DFT results

1. Ag3Na9O16Sb4 (P2): PBEsol+D3(BJ) (remark: doubtful: it includes the strain energy of another functional's geometry) mixing enthalpy with respect to P4122 Ag3SbO4 and P4122 Na3SbO4 5.574 meV/atom